{"compound": "zinc-blende GaAs", "space_group": "F-43m", "system": "Se on As's site next to Si on As's site, charge 0", "method": "r2SCAN", "average net Bader charge of 4 arsenic atoms at a distance of 5.3 Å from the defect centre [e]": -0.67, "average net Bader charge of 2 arsenic atoms at a distance of 6.0 Å from the defect centre [e]": -0.67}